Calculated properties

With DFT (r2SCAN), we obtain for tetragonal BaSnZn [P4/nmm, #129] a calculated band-gap energy of 0.00 eV. Calculations on trigonal BeMgSTe [P3m1, #156] with hybrid DFT (HSE06) yield a calculated band-gap energy of 3.17 eV. With hybrid DFT (HSE06), we obtain for orthorhombic CsGaS2 [I222, #23] a calculated band-gap energy of 4.01 eV. Calculations on cubic Li2NaP [Fm-3m, #225] with hybrid DFT (HSE06) yield a calculated band-gap energy of 2.10 eV. With DFT (r2SCAN), we obtain for tetragonal AgBS4Zn2 [I-4, #82] a calculated band-gap energy of 2.12 eV. Calculations on cubic AgLi2Sb [F-43m, #216] with an optimally tuned hybrid with spin-orbit coupling yield a calculated band-gap energy of 0.63 eV. With DFT (r2SCAN), we obtain for Rb2NaIrO6 [Fm-3m] a calculated band-gap energy of 0.55 eV. Calculations on NaMgH3 [Pnma] with an optimally tuned hybrid yield a calculated band-gap energy of 6.12 eV.